First-principles data

Q: What does DFT-r2SCAN give for La4ON2 in No. 166?
A: The hyperbolic bandwidth is 0.00 eV, the chroma is 39, the CIE L* is 64, the redness (a*) is 17, the b* value is 35 and the lowest of the three principal plasma energies is 2.79 eV.

Q: What does DFT-r2SCAN give for Sc4Hf2Tc3Al3 in P4/mmm?
A: The V/N is 18.2 Å^3/atom.

Q: What does DFT-PBEsol give for MgNi4H4 in No. 87?
A: The shear modulus is 62 GPa and the elastic modulus (E) is 162 GPa.

Q: What does optB86b-vdW give for TiBe2C2 in P-3m1?
A: The theoretical density is 3.68 g/cm³, the formation energy with respect to competing phases is 12 meV/atom and the density of states at the Fermi level is 0.09 per eV per atom.